The (001) surface of SrPb₂F₆ (#71) (6.2-Å-thick slab) was studied in HSE06 hybrid DFT, where its calculated band gap equals 5.33 eV.
Within r2SCAN meta-GGA, MgCN2 (R-3m) is found to have a calculated band gap of 4.29 eV.
Within r²SCAN+SOC, the (11-20) surface of BaGaSnH (P3m1) (11.3 Å film) is found to have a calculated band gap of 0.53 eV.
The (110) surface of Ti4FeRh (P4/mmm) (4.2 Å film) was studied in HSE12+SOC, where its calculated band gap equals 0.00 eV.
The (10-10) surface of wurtzite CdSe (P63mc) (14.9 Å film) was studied in HSE06@PBE, where its calculated band gap equals 1.77 eV. When bulk CdSe (P63mc) is measured, the band gap is 1.7 eV (300 K).
A (001) film of RhAsTe (about 12 Å thick) was studied in HLE17 (remark: doubtful: the gap is so narrow that the bands may be crossed or inverted), where its calculated band gap equals 0.07 eV.
The (101̄0) surface of Sc₄Pd₂AuGa (#166) (4.0-Å-thick slab) was studied in r2SCAN meta-GGA, where its calculated band gap equals 0.00 eV.
Within r²SCAN+D4, the (110) surface of CsAlSe₂ (#40) (8.3-Å-thick slab) is found to have a calculated band gap of 2.80 eV.
The (001) surface of CeAgSi₂ (#63) (4.1-Å-thick slab) was studied in HSE06 hybrid DFT, where its calculated band gap equals 0.00 eV.
Within HSE12s, the (010) surface of Fe₉Ge (#12) (6.0-Å-thick slab) is found to have a calculated band gap of 0.00 eV.
BiInSb₂Te₆ (#6) was studied in r²SCAN+rVV10 (remark: doubtful: the gap is so narrow that the bands may be crossed or inverted), where its calculated band gap equals 0.06 eV.
The (112̄0) surface of MgBeZn₂Te₄ (#156) (6.4-Å-thick slab) was studied in HISS, where its calculated band gap equals 3.08 eV.